formula & symmetry & case & theory & lowest optical phonon at the zone centre (negative if imaginary) [cm⁻¹] \\
\hline
Ge5SSe3Te & R3m & at 6 GPa & LDA & 45.17 \\